First-principles data

the reaction CH3CCH* → CH2CCH* + H* on Al/Ru-terminated RuAl(110) by harmonic transition-state theory on RPBE//rev-vdW-DF2 → base-10 logarithm of the forward reaction rate constant in s⁻¹ at 200 °C 4.3, base-10 logarithm of the forward reaction rate constant in s⁻¹ at 300 °C 5.8, base-10 logarithm of the forward reaction rate constant in s⁻¹ at 400 °C 6.9, log10 of the reverse reaction rate per site in s⁻¹ at unit coverages and 300 °C 8.2, log₁₀ of the surface reaction probability per collision from the gas phase at 300 °C 0.0
amorphous In-Ga oxide (In:Ga = 2:1), O atom (bonded to 2 In and 1 Ga; 3.71 Å from the defect) at interstitial H (charge +1; as a hydroxyl; nearest metals In at 2.5 Å, In at 2.7 Å, Ga at 2.7 Å, In at 2.7 Å and In at 2.9 Å) by HSE06 on r²SCAN geometries (remark: such values missed their lab check; a learned potential made the glass) → ¹⁷O C_Q 4.81 MHz
ordered Hf₀.₅Zr₀.₅O₂ (Pc), W_{Hf}–V_{Hf} pair, polar orthorhombic phase, Hf and Zr in alternate (001) planes, charge -3, spin 1/2, about C1 symmetry, nucleus: Zr with 7 O at 1.94 to 2.46 Å, 3.87 Å from the atom with the most spin by HSE06 hybrid DFT (remark: hardly checked against measurements for such a metal; the isotropic part is numerically unsure by about 3 MHz; the isotropic part lacks core polarization) → smallest-magnitude principal value of the ⁹¹Zr hyperfine tensor -4.99 MHz, intermediate-magnitude principal value of the ⁹¹Zr hyperfine tensor -5.22 MHz, zirconium-91 principal hyperfine coupling (largest in magnitude) -6.98 MHz
rutile (titanium(IV) oxide), Ir_{Ti}, net spin moment: 1 μB for charge 0, 0 μB for charge -1 by HSE06 hybrid DFT (remark: depends on the cell's size; such values missed their lab check) → Franck–Condon energy EFC in final charge state 0, from the ground-state geometry of initial charge state -1 0.67 eV, mean number of phonons emitted (Huang–Rhys factor) on relaxing in charge state 0 from the charge -1 geometry 20, effective harmonic phonon energy of the q = 0 potential energy curve in the 0/-1 configuration coordinate diagram 24 meV, Franck–Condon energy EFC in final charge state -1, from the ground-state geometry of initial charge state 0 0.67 eV, mean number of phonons emitted (Huang–Rhys factor) on relaxing in charge state -1 from the charge 0 geometry 20, effective harmonic phonon energy of the q = -1 potential energy curve in the 0/-1 configuration coordinate diagram 24 meV
amorphous InGaZnO_x (In/Ga/Zn molar ratio 1/2/1), O atom (bonded to 3 Ga and 1 Zn; 3.17 Å from the defect) at an O vacancy (charge +2; the missing O was bonded to 1 In and 2 Ga; nearest metals In at 2.4 Å, Ga at 2.4 Å, Zn at 2.7 Å, Zn at 2.8 Å and Zn at 3.0 Å) by LAK on r²SCAN geometries (remark: such values missed their lab check; a learned potential made the glass; the sign means little, as η is near 1) → ¹⁷O C_Q -1.52 MHz
amorphous oxide of In and Ga in the atomic ratio 3:1, O atom (bonded to 3 In and 1 Ga; 3.18 Å from the defect) at an O vacancy (charge +2; the missing O was bonded to 3 In; nearest metals In at 2.4 Å, In at 2.6 Å, In at 2.8 Å, In at 2.8 Å and Ga at 2.9 Å) by r2SCAN meta-GGA (remark: such values missed their lab check; a learned potential made the glass) → ¹⁷O C_Q 3.86 MHz, EFG asymmetry parameter η 0.06
α-gallium mononitride, Ca_{Ga}–Fe_{Ga} pair, charge 0, spin 2, about Cs symmetry, nucleus: Ga with 4 N at 1.92 to 1.96 Å, 3.25 Å from the atom with the most spin, mean of 2 alike by PBEsol on HSE06 geometries (remark: the isotropic part lacks core polarization) → isotropic hyperfine parameter a(⁶⁹Ga) 16.6 MHz, axial hyperfine coupling constant b of ⁶⁹Ga (with A∥ = a + 2b) 2.87 MHz
O vacancy near the interface of HfO₂/SiO₂ on Si(001), 0.8 Å deep in a-SiO₂ beyond interface no. 3 (second interface of SiO₂ with HfO₂), 2 Hf and 1 Si around the site by TASK (remark: one site in one model; one charge is only metastable; the defect moves or rebonds away from this site; not converged with the cell's size; the same calculation in HSE06 missed its lab check) → thermodynamic transition level ε(+2/0) relative to the Si valence band maximum -0.37 eV, thermodynamic transition level ε(+1/0) relative to the Si valence band maximum -1.03 eV
zinc blende boron nitride, C_{B}–Si_{B} pair, charge +1, spin 1/2, about Cs symmetry, nucleus: C with 3 N at 1.45 Å, part of the defect and with the most spin by r²SCAN on HSE06 geometries (remark: this charge is never the stable one; in a test radical the isotropic part was over 25% off the all-electron value) → A_iso(¹³C) 228 MHz, anisotropic ¹³C HFC A_aniso (A∥ = A_iso + 2A_aniso) 83.5 MHz
cadmium(II) telluride (F4̄3m), In on Cd's site at the Te core of the 30° Shockley partial, 1/6⟨112⟩ Burgers vector, ⟨110⟩ line direction, (111) glide plane, lowest-energy core among those tried, defects 18.5 Å apart along the line by r2SCAN meta-GGA → distance between In and its closest neighboring atom at the core, charge +1 2.77 Å, Löwdin charge on In at the dislocation core in charge state +1 0.18 e, distance of the lowest-energy site from the dislocation core centre, charge state +1 0.9 Å, Voronoi excess volume, before segregation, of its most favourable core site at charge +1 -3.2 %
the gas-phase oxidative addition CoCl2 + HI → CoHCl2I by ωB97M-V//ωB97X-D3(BJ) (remark: this method missed its lab check on transition metals' reaction enthalpies; spin-contaminated; a species has a lower, rearranged form) → ΔH_rxn at 298 K 154.1 kJ/mol, ΔG of reaction at 100 °C and 1 bar 195.5 kJ/mol, ΔG of reaction at 200 °C and 1 bar 206.5 kJ/mol, ΔG of reaction at 300 °C and 1 bar 217.4 kJ/mol, ΔG of reaction at 400 °C and 1 bar 228.1 kJ/mol
Si(111) surface with every top-layer atom capped by a single H, one impact of a neutral 25 eV Ar atom, incident along the surface normal, on a trajectory passing 1.72 Å from the H atom 1.5 Å above the top and 1.72 Å from the Si atom at the top, substrate at 0 K, depth measured down from the topmost host atom, negative above it by r²SCAN molecular dynamics (remark: one trajectory, not a mean) → distance of the incident particle from the nearest target atom 39.7 fs into the simulation 2.14 Å, distance of the incident particle from the nearest target atom 47.6 fs into the simulation 2.27 Å, distance of the incident particle from the nearest target atom 75.4 fs into the simulation 1.75 Å, distance of the incident particle from the nearest target atom 205.8 fs into the simulation 2.31 Å, distance of the incident particle from the nearest target atom 369.1 fs into the simulation 2.39 Å, distance of the incident particle from the nearest target atom 532.1 fs into the simulation 2.63 Å
amorphous Ga-Zn oxide (Ga:Zn = 1:5), O atom (neighbours Zn at 1.92 Å (which has 4 O), Zn at 1.94 Å (4 O), Zn at 1.99 Å (4 O), Zn at 2.03 Å (4 O)), defect-free, quenched sample 6, 1 eV broadening, energy scale calibrated to ZnO's measured peak by r²SCAN with a full core hole (remark: such values missed their lab check; a learned potential made the glass) → O K-edge XANES onset energy at σ = 0.25 Mb 532.47 eV, center of gravity of the O K-edge absorption from 528 to 548 eV 538.42 eV, O K-edge NEXAFS peak position (1st of 3) 534.8 eV, photon energy of O K-edge absorption peak 2 of 3 537.0 eV, E_peak (O K-edge absorption, peak 3 of 3) 542.5 eV
rutile SnO2 (P42/mnm), Pd on Sn's site, in its lowest form at each charge by HSE06 hybrid DFT (remark: the supercell may bias an open shell's anisotropy; not checked against measurements) → ΔE_form at ε_vol = -1.5% (hydrostatic), q = +1, EF at VBM -87 meV, ΔE_form at ε_vol = +1.5% (hydrostatic), q = +1, EF at VBM 78 meV, E_form(ε_biax = -2%) − E_form(ε_biax = 0), (001) plane, q = +1, EF = EV -235 meV, E_form(ε_biax = +2%) − E_form(ε_biax = 0), (001) plane, q = +1, EF = EV 186 meV, formation energy change ΔE_form at the VBM for defect charge +1 (uniaxial stress ∥ [100], -1% strain) -25 meV, formation energy change ΔE_form at the VBM for defect charge +1 (uniaxial stress ∥ [100], +1% strain) 18 meV
formation of solid ZrSi₂ from ZrF₄(g), 4 SiHCl₃(g) and 4 H₂(g) with release of 2 SiF₂(g) and 12 HCl(g) by optB88-vdW//rev-vdW-DF2 (remark: this method missed its lab check, putting depositions too far uphill) → electronic energy of reaction 12.17 eV, reaction free energy at 200 °C with each gas at 1 bar 8.60 eV, reaction free energy at 300 °C with each gas at 1 bar 7.89 eV, reaction free energy at 400 °C with each gas at 1 bar 7.17 eV
hydroxylated (001) face of monoclinic-phase HfO₂ bearing 7.6 bridging OH groups per square nanometer, Zr atom (in C8H26N4Zr; bonded to 4 N, and to 2 O of the surface) of reacted Zr(NMe2)4 (turned into C8H26N4Zr (with H2 from the slab, on O)), coverage 0.95 × 10¹⁴ cm⁻² by r²SCAN ΔSCF on r²SCAN+rVV10 geometries (remark: its lab check passed, but had no case like this; its calibration, in a metal, may not carry over; other products may be lower; less sure for a transition metal in a compound) → Zr 3d5/2 BE (vs. E_vac of the adsorbate-free surface, one-point calibration to experiment) 186.44 eV
reaction of HF with Si(GeH₃)₃–OH (model compound for SiGe) that cleaves the Si–O linkage in aqueous solution, with 3 extra explicit water molecules and 1 M etchant, via an associative route by LC-ωPBE-D3(BJ)/SMD//B3LYP-D4 (remark: this method missed its lab check; the change with temperature is unreliable) → decadic logarithm of the Eyring–Polanyi rate per bond in s⁻¹ at 80 °C with etchant at 1 mol dm⁻³ 1.5
the reaction Si2Cl6* → SiCl2SiCl3* + Cl* on Si-terminated C54-TiSi2(111) precovered with 8.8 Cl per nm², 1.36 nm² cell by r²SCAN+rVV10//rev-vdW-DF2 (remark: the same calculation in rev-vdW-DF2 missed its lab check on clean surfaces' barriers; the layer has a lower arrangement that the search missed; the surface itself rearranges; counts from the reactant's rearranged layer; the search may have missed a lower arrangement of the layer; may include a further rebuilding of the surface; it binds differently on the clean surface) → transition-state destabilization relative to the clean surface, both energies referenced to the gas (positive = less stable) 1.62 eV
a-InGaZnO₄ with OH coverage of 6.9 nm⁻², intact adsorbed Ga(NMe2)3, coverage 0.86 × 10¹⁴ cm⁻² by r²SCAN on r²SCAN+rVV10 geometries (remark: one small patch, and a learned potential made the glass; the surface is metastable, as it has a lower form; a bond of the surface opens) → adsorption-induced vacuum level shift ΔE_vac (relative to the surface without adsorbate) -0.49 eV
adsorbate-free Co(0001), Cl atom (in Cl3Si; bonded to Si, and to Co of the surface; one of 2 alike) of the adsorbed product of the step SiCl4 → SiCl3* + Cl*, coverage 1.19 × 10¹⁴ cm⁻² by r²SCAN ΔSCF on r²SCAN+rVV10 geometries (remark: its lab check passed, but had no case like this; the product may have lower forms) → Cl 2p3/2 core-level binding energy (CLBE, Fermi-level reference, aligned to one measured peak) 198.93 eV
PtAl2 (Fm-3m), Cu on Pt's site by r2SCAN meta-GGA (remark: not checked against measurements) → Cu impurity formation energy, referenced to bulk Cu and bulk Pt 2.27 eV
the gas-phase abstraction Nb(CH3)3Cl2 + Cl → Nb(CH2)(CH3)2Cl2 + HCl by ωB97X-D3(BJ) → Δ‡S at 298 K and 1 bar (doublet PES, referenced to separated reactants) -110.6 J/(mol K), ΔE_ZPE (doublet TS minus separated reactants) -17.0 kJ/mol
breaking of the Si-N bond of the SiN_x model cluster SiF₃-NHSiF₃ by the HF/H₃O⁺ pair in water, reactants plus 3 explicit H2O, preformed etchant complex conc. 1 M, associative mechanism by ωB97M-V/C-PCM//B3LYP-D4 (remark: this method missed its lab check; a structure keeps a stray imaginary mode) → Gibbs free energy of the product complex relative to the separated reactants at 25 °C -34.0 kJ/mol
α-Al2O3 (R-3c), Ge on Al's site next to a vacancy of Al, in its lowest form at each charge by HSE06 hybrid DFT (remark: the supercell may bias an open shell's anisotropy; not checked against measurements) → lowest principal elastic dipole moment at charge -1 and EF = Ev (positive sign: defect expands the lattice) 4.1 eV, intermediate principal value of the force dipole tensor (elastic dipole, positive for dilation of the crystal) in the -1 charge state, EF at the valence band top 7.6 eV, largest principal elastic dipole component, q = -1, Fermi level referenced to and set at the VBM (positive sign for lattice dilation) 9.5 eV
amorphous InGaZnO_x (In/Ga/Zn molar ratio 5/1/3), Zn atom (bonded to 4 O; 2.88 Å from the defect) at an O vacancy holding one H (charge -1; as H on metal; the missing O was bonded to 3 In and 1 Zn; nearest metals In at 1.6 Å, In at 2.0 Å, Zn at 2.1 Å, In at 2.7 Å and In at 3.4 Å) by LAK on r²SCAN geometries (remark: such values missed their lab check; a learned potential made the glass; it may ionize in a larger cell; metals trap two of the electrons, and in HSE06 such forms are almost never as stable as charge +1; the sign means little, as η is near 1) → nuclear quadrupole coupling constant C_Q of ⁶⁷Zn 16.2 MHz
quartz (silicon(IV) oxide) (P3₂21), C_{O}–V_{O} pair, net spin moment: 0 μB for charge +2, 1 μB for charge +1 by r2SCAN meta-GGA (remark: an unsure charge correction; this method missed its lab check) → ε(2+/1+) − Ev 0.26 eV, Ec − ε(2+/1+) 6.35 eV
a shorted capacitor of polar (Pca21) ZrO2 (111) between Ru(0001) electrodes, 6 cation planes thick, hcp Ru strained to fit the film, abrupt single-domain model, polarization counted from cubic fluorite, with 1/2 O removed and 1/2 N added for each outermost cation at its top interface, polarized toward the top interface by LDA on r²SCAN+rVV10 geometries (remark: not checked against measurements; includes any change in the interface's reconstruction) → energy change from the stoichiometric interface (relative to O2 and N2 at 0 K, uncorrected) 1.77 eV per O replaced
amorphous In-Ga-Zn oxide (In:Ga:Zn = 3:1:2), Ga atom (bonded to 5 O; 3.29 Å from the defect) at an O vacancy with one H 3.3 Å away (charge -1; as H on metal; the missing O was bonded to 3 In and 1 Zn; the metals nearest to the vacant site are In at 1.7 Å, In at 2.1 Å, In at 2.5 Å, In at 2.7 Å and Zn at 3.7 Å) by LAK on r²SCAN geometries (remark: such values missed their lab check; a learned potential made the glass; it may ionize in a larger cell; metals trap two of the electrons, and in HSE06 such forms are almost never as stable as charge +1) → NQCC C_Q for Ga-71 10.8 MHz
wz-AlN:Sr,Si with 8.33% Sr and 8.33% Si as percentages of all cation sites, 0 GPa, one Al₄₀Sr₄Si₄N₄₈ quasirandom supercell, spatially uniform +P to −P switching through P6_3/mmc by r²SCAN+rVV10 (remark: not checked against measurements) → polarisation switching barrier 320.8 meV per formula unit, energy of the switched state referenced to the as-built state, dopants staying on the same sites 1.2 meV per formula unit, switched charge density along c divided by two (Ps) 131.5 μC cm⁻²
HfO₂ on In₃GaZn₂O₈ (both amorphous), added O atom (bonded to 2 Zn at 1.98 to 2.01 Å and 2 In at 2.13 to 2.29 Å; 0.8 Å into the amorphous In3GaZn2O8 from the interface) at interstitial O (charge -2; 0.8 Å into the amorphous In3GaZn2O8 from the interface) in a stack by HSE06 ΔSCF (remark: atoms' shifts narrowly missed their lab check; one small model of the interface; includes a wider rearrangement of the stack) → oxygen 1s binding energy minus its average over the interior of the amorphous In₃GaZn₂O₈ lacking the defect -0.74 eV
(0001) face of beta-Si₃N₄ bearing 6.0 fluorine atoms and 6.0 NH groups per square nanometer, etch step (*N)2SiF2 + H2O(g) → (*N)SiF2(OH) + *NH (H2O breaking the Si-N back bond; once the site has reacted with 1 HF; the site also has a dative bond to *NH2), lateral cell size: 1.50 nm² by r²SCAN+rVV10 (remark: charges from the smooth valence density) → combined Bader charge at the saddle point of the atoms originally in the gas phase -0.12 e
Al₀.₂₅Ga₀.₇₅N grown pseudomorphically on GaN(0001), Ga atom (bonded to 3 N at 1.89 to 1.90 Å; 2.1 Å from the defect's centre; 0.9 Å into the GaN from the interface at the Ga face (0001) of GaN) at an N vacancy with added H (charge +2; 1.4 Å into the GaN from the interface at the Ga face (0001) of GaN) in a stack by PBEsol ΔSCF on HSE06 geometries (remark: atoms' shifts narrowly missed their lab check; one small model of the interface; the alloy is an ordered stand-in; the passivant doesn't stay bonded at the defect) → ΔEB(Ga 2p) relative to the same atom in the defect-free system 1.21 eV, initial-state part of the defect-induced Ga 2p BE shift (same atom, with vs. without the defect) 1.42 eV, ΔEB^final(Ga 2p), screening term only, vs. the same atom without the defect -0.21 eV